Calculated properties

| Crystal | Symmetry | Case | Method | Remark | Result |
|---|---|---|---|---|---|
| aqueous-phase HF attack that cleaves the Sc–O bond of the Sc-silicate model cluster Sc(OH)2(H2O)-OSi(OH)3 | - | 3 further explicit waters, etchant at 1 mol/L, a path on which the metal first binds the new group | LC-ωPBE-D3(BJ)/SMD//B3LYP-D4 | this method missed its lab check; the change with temperature is unreliable; the metal has fewer neighbors than in many solids, so may react far more easily than its film; the metal may hold too few waters; ωB97M-V's barriers on metals are below measured ones; forms with a further bridge, which can be much lower, were left out | base-10 logarithm of the per-bond Eyring rate in s⁻¹ at 80 °C and an etchant concentration of 1 mol L⁻¹ 5.0 |
| clean In0.5Ga0.5As(110) surface | - | Cl atom (in Cl3Si; bonded to Si; one of 3 alike) of reacted SiCl4 (split into Cl3Si (on As) and Cl (on Ga)), coverage 0.69 per nm² | r2SCAN+rVV10 | the alloy is an ordered stand-in; other products may be lower | d(Cl–Si) 2.06 Å; height relative to the topmost heavy atom of the surface before adsorption 1.5 Å |
| fluorinated (-111) facet of m-ZrO2 carrying 18.0 F per square nanometre | - | reaction Zr(C2H5)4* → Zr vacancy + Zr(C2H5)4(g) at a top Zr atom (originally bonded to 6 F; already out on the surface, 6.4 Å from its lattice site), in a rebuilt form of the surface, 1.33 nm² cell | r2SCAN+rVV10 | not checked against measurements; includes a rearrangement of the surface; the surface has many rebuilt forms, and lower ones may exist; the surface is metastable, as it has a lower form | energy required for desorption of the etch product 2.02 eV |
| amorphous phase of In-Ga-Zn-O with 2:1:2 cation stoichiometry | - | In atom (bonded to 4 O at 2.03 to 2.18 Å), defect-free, quenched sample 6 | LAK on r2SCAN geometries | such values missed their lab check, which had only other elements; a learned potential made the glass | ¹¹⁵In NQCC (C_Q) 232 MHz |
| amorphous Ga-Zn oxide (Ga:Zn = 5:1) | - | H atom (neighbours Ga at 1.58 Å (which has 3 O); nearest O at 2.60 and 2.60 Å) at an O vacancy with one H 2.4 Å away (charge -1; as H on metal; the missing O was bonded to 2 Ga and 1 Zn; the metals nearest to the vacant site are Ga at 1.5 Å, Zn at 1.7 Å, Ga at 2.1 Å, Ga at 2.6 Å and Ga at 2.9 Å) | HSE06 on r2SCAN geometries | such values missed their lab check, which had only other elements; a learned potential made the glass; metals trap two of the electrons | electric quadrupole coupling constant C_Q of the ²H nucleus 0.070 MHz; EFG asymmetry parameter η 0.08 |
| reaction AlH2(Cp)* → AlH(Cp)* + H* on Al-terminated NiAl(100) | - | - | harmonic transition-state theory on rev-vdW-DF2 | this method missed its lab check on barriers | log10 of the reactive uptake coefficient per gas-surface collision at T = 300 °C 0.0 |
| otherwise clean GaN(10-10) | - | reaction SiH2Cl2(g) + NH2* → NH(SiH2Cl)* + HCl(g) (exchange with a surface group; the two bonds swap partners) at a surface Ga atom, a neighbouring N bears H, 1.32 nm² cell | ωB97M-V//r2SCAN+rVV10 | not checked against measurements | E_ads of the unreacted molecule (negative = bound) -1.14 eV; energy of reaction between isolated reactants and isolated products -0.50 eV; energy of the adsorbed products relative to the separated reactants, before desorption -0.75 eV; desorption energy of the gas-phase product 0.26 eV |
| β-Ga2O3 | C2/m | Co on Ga's site, on the Ga site with 6 O neighbours at a mean 2.00 Å, net spin 1 μB at charge +1 and 0 μB at charge 0 | HSE06 | the spin is unsure; such barriers missed their lab check, and real ones can be far lower | classical thermal barrier for electron capture from the 1D configuration-coordinate model, starting charge state +1 2.14 eV; activation barrier for capture of an electron at charge +1, Marcus model 2.35 eV |
| dissociation of adsorbed N2H4 into adsorbed NH2NH and H on Mo(321) with 2.4 preadsorbed Cp ligands per nm² | - | 1.67 nm² cell | harmonic transition-state theory on optB88-vdW//rev-vdW-DF2 | the same calculation in rev-vdW-DF2 missed its lab check on clean surfaces' barriers; the layer has a lower arrangement that the search missed; any barrier to entering the layer is left out | log10(reaction probability per collision from the gas) at 300 °C, site blocking by the layer ignored 0.0 |
| Al5 Mo1 | No. 167 | vacancy-N pair (v_Al–N_i), vacancy on the 12c Al site, in a hole beside the vacant site | LAK + defect scattering theory | not checked against measurements; probably only metastable against splitting into two defects | isotropic average of the dilute-limit defect resistivity per at.% 28.1 μΩ cm per at.% |
| BAs (boron arsenide) | No. 216 | in compression along [111], other stresses relaxed | RPBE | - | true stress in compression at 12% strain 45.2 GPa; true stress in compression at 14% strain 53.3 GPa; true stress in compression at 16% strain 61.3 GPa; true stress in compression at 18% strain 68.7 GPa; true stress in compression at 20% strain 75.3 GPa; true stress in compression at 22% strain 79.0 GPa |
| Ru1 Ti1 | No. 221 | Rh diffusing by the vacancy mechanism, starting from Rh on Ti's site and a vacancy of Ti, whose lowest pair has Rh moved to Ru's site | PBEsol on r2SCAN geometries | the same calculation in r2SCAN missed its lab check; an upper bound | extrinsic diffusion activation energy (fixed vacancy concentration) 2.62 eV |
| tetragonal SrTiO3(001) with a TiO2 top layer, initially bare, after 14.9 HF per nm² are adsorbed | - | removal of one surface atom as TiF4(g), 1.21 nm² cell | RPBE//r2SCAN+rVV10 | not checked against measurements; a rebuilt layer, which a real surface needn't reach; an upper bound | removal energy at the easiest site found, with any ligands taken from the surface 1.94 eV |
| antiparallel bilayer CdBr2 sliding from AbC AcB to AbC BaC stacking | - | sites lettered from the bottom, anions in capitals | LDA | not checked against measurements | C11 (2D, monolayer) 32.0 N/m; C12 (2D, monolayer) 10.0 N/m |
| NbN (niobium mononitride) | No. 187 | Pd in an interstitial position | RPBE on r2SCAN geometries | not checked against measurements | dissolution energy of Pd, referenced to bulk Pd 10.69 eV |
| Rh(EtCp)(cod) adsorbed on Rh(111) precovered with 5.7 CO per nm² | - | 1.57 nm² cell, cod: 1,5-cyclooctadiene | RPBE//rev-vdW-DF2 | the same calculation in rev-vdW-DF2 missed its lab check on clean surfaces | binding energy to the surface (negative if bound) 0.02 eV; E_ads − E_ads(clean surface), positive if weaker -0.36 eV |
| gaseous BCl2(StBu) | - | name: (tert-butanethiolato)dichloroborane | binary-encounter-Bethe (BEB) theory on G0W0 levels//ωB97X-D3(BJ) | not checked against measurements | electron kinetic energy at the ionisation cross-section peak (E_peak) 70 eV |
| non-crystalline SiO2 carrying 4.1 Si-CH3 moieties per nm² | - | etch step (*O)2Si(CH3)2 + HF(g) + NH3(g) → (*O)SiF(CH3)2 + *OH + NH3(g) (HF breaking the Si-O back bond, with NH3 as the proton's relay), at the Si that starts bonded to O at 1.64, O at 1.65, C at 1.84 and C at 1.85 Å, whose 1.64 Å bond breaks, 1.45 nm² cell | HSE06-D3(BJ)//r2SCAN+rVV10 with a ωB97M-V cluster correction | r2SCAN+rVV10 missed its lab check on barriers; may include the release of crowding strain; one patch of a glass that a learned potential made; one site of one small amorphous model | activation energy from the adsorbed state 0.91 eV; ETS (relative to separated reactants) -0.21 eV; backward barrier from the surface-bound products 0.78 eV |
| an O vacancy near the interface of Al2O3 on In0.5Ga0.5As(110) | - | 5.5 Å into the amorphous Al2O3 from interface 2, the lower (110) face of In0.5Ga0.5As against Al2O3, at a site bonded to 3 Al | HISS | one site in one model; shallow levels aren't counted | thermodynamically stable charge state for all Fermi levels in the In0.5Ga0.5As gap 0.00 e |
| β-Si3N4(0001) with 6.0 NH2 and 6.0 NH per nm² | - | band of the antisymmetric Si-N stretch of NH bonded to two Si (2 modes per cell) at the reacting site before the step N-H* + MoCl5 → N-MoCl4* + HCl, 1.5 nm² cell | PBEsol | not checked against measurements; less sure, as it couples to atoms that were held | IR intensity per cell with the field normal to the surface 6.0 km/mol |
| In(acac)3 adsorbed on hydroxylated bixbyite In2O3(111), with 3.4 bridging OH per nm² | - | coverage 0.56 per nm², intact | r2SCAN+rVV10 | partly dissociated, with a bond stretched by over 18%; a bond of the surface opens | shortest bond length between an C atom of the adsorbate and an In atom of the surface 2.38 Å; shortest bond length between an O atom of the adsorbate and an In atom of the surface 2.16 Å; shortest bond length between an In atom of the adsorbate and an O atom of the surface 2.08 Å; shortest bond length between an C atom of the adsorbate and an O atom of the surface 1.44 Å; shortest hydrogen bond donated by surface O-H groups, H···O distance 1.88 Å; largest change in In-O bond length on adsorption 1.591 Å |
| CH2CCH2O adsorbed on the Co(0001) surface | - | - | optB88-vdW//rev-vdW-DF2 | the same calculation in rev-vdW-DF2 missed its lab check | ΔEf (vs. CH4(g), H2O(g), H2(g)) 3.19 eV |
| bare (1-102)-oriented α-Al2O3 substrate | - | ordered monolayer of the sulfonic acid C10H5F17O3S (R-SO3H → RSO3* + H*, R = 1H,1H,2H,2H-perfluorodecyl, H* on a surface anion), 2.74 molecules per nm², 2 per cell | rev-vdW-DF2 | not checked against measurements | per-molecule reaction energy ΔEr (from the uncoated surface and gaseous reactant, ΔEr < 0 favorable) -4.00 eV; area-normalized reaction energy with respect to the uncoated substrate and the vapor (negative values favorable) -11.0 eV/nm² |
| F interstitial in amorphous In-Zn-O (In:Zn = 1:5) | - | at a site where it rests at charge -1 as a fluoride ion, with F bonded to Zn at 2.12 Å, Zn at 2.15 Å, Zn at 2.19 Å, Fermi level at the conduction band minimum, against ½F2 | HISS | a learned potential made the glass; not checked against measurements; one site in one model | defect formation energy E^f[X^q] for q = -1 -3.65 eV |
| hydroxylated m-HfO2(-111) surface (OH coverage: 2.3 nm⁻² terminal, 2.3 nm⁻² bridging) | - | band of the Si-O stretch of O bonded to three Hf and Si (mixed with the bend of OH bonded to two Hf; 2 modes per cell) at the reacting site after the step O-H* + Si2Cl6 → O-Si(SiCl3)Cl2* + HCl (SiCl3 = trichlorosilyl), 1.3 nm² cell | PBEsol | not checked against measurements; the product may have lower forms | IR intensity per cell with the field normal to the surface 31 km/mol |
| non-crystalline InGaZnO4 bearing 6.9 surface OH groups per nm² | - | reaction O-H* + SiCl4 → O-SiCl3* + HCl (first ligand exchange), 1.16 nm² cell | transition-state theory on r2SCAN+rVV10 | this method missed its lab check on barriers; a higher saddle may lie on the way; one patch of a glass that a learned potential made | log10 of the barrier-crossing rate in s⁻¹ per vacant site from the gas phase at 200 °C and 1 Torr 3.6; log10 of the barrier-crossing rate in s⁻¹ per vacant site from the gas phase at 300 °C and 1 Torr 3.2; log10 of the barrier-crossing rate in s⁻¹ per vacant site from the gas phase at 400 °C and 1 Torr 2.9; lg(k/s⁻¹) for passage over the barrier from the adsorbed state at 100 °C 1.7; lg(k/s⁻¹) for passage over the barrier from the adsorbed state at 200 °C 4.4; lg(k/s⁻¹) for passage over the barrier from the adsorbed state at 300 °C 6.1 |
| diffusion of the pair of substitutional Mo and a vacancy on Al sites along the Σ3 (112)[1-10] symmetric tilt grain boundary in L12 Al3Sc | - | - | r2SCAN | not checked against measurements | barrier height for diffusive migration along [1-10] 2.77 eV; barrier height for diffusive migration along [11-1] 2.65 eV; migration barrier along the easiest direction, referenced to bulk 0.61 eV; migration barrier in the easiest direction minus the bulk's, plus the segregation energy -0.82 eV |
| zinc-blende InSb | F-43m | Ba on In's site | HSE06 + a hydrogenic model with r2SCAN's band mass | an unsure finite-size correction; not converged with the cell's size; spin-orbit coupling matters here, and is left out; this method missed its lab check | ε(+1/0) − Ev 0.36 eV; Ec − ε(+1/0) 0.00 eV |
| m-zirconium dioxide | - | H-La pair (H_i–La_Zr), charge +1, spin 1/2, about C1 symmetry, nucleus: Zr with 7 O at 2.03 to 2.32 Å, 3.95 Å from the atom with the most spin | DD-PBE0 on HSE06 geometries | a lower, rearranged state exists; the isotropic part lacks core polarization | ⁹¹Zr anisotropic hyperfine coupling constant b (A∥ = a + 2b) -4.06 MHz |
| AlN (aluminum nitride) | - | vacancy-Sc pair (v_N–Sc_Al), charge 0, spin 1/2, about Cs symmetry | PBEsol on HSE06 geometries | - | total spin population on the Al atoms 0.44 electrons; total spin population on the N atoms 0.22 electrons; total spin population on the Sc atoms 0.34 electrons |
| SiClN(C(CH3)(NCH3))(CH3) on the CoSi2(110) surface terminated by both Co and Si | - | - | rev-vdW-DF2 | - | closest N(ads)–Si(surf) contact 1.75 Å; closest C(ads)–Si(surf) contact 2.02 Å; closest Si(ads)–Co(surf) contact 2.15 Å; minimum Si(ads)-Si(surf) bond distance 2.54 Å; maximum C-N bond length within the adsorbate 1.48 Å; d_C–C of the adsorbed species 1.54 Å |
| gaseous CFCl | - | name: chlorofluoromethylene | G0W0@ωB97X-D3(BJ)//ωB97X-D3(BJ) | not checked against measurements | ionisation energy of occupied level 7, counted from the highest, degenerate levels grouped 22.5 eV; ionisation energy of occupied level 8, counted from the highest, degenerate levels grouped 27.2 eV; ionisation energy of occupied level 9, counted from the highest, degenerate levels grouped 40.3 eV |